First-principles data

HgPt₂S₃ (space group #164) | r2SCAN | mean atomic volume 19.4 A^3/atom
Li₂WS₄ (space group #82) | r2SCAN | crystal density 3.30 g/cm^3 | decomposition energy (negative if stable) 78 meV atom⁻¹ | energy of cohesion 4.24 eV/atom